Calculated properties

GGA-PBEsol run on Hg3CdS4 [No. 38] finished: atomic volume = 25.3 Å³/atom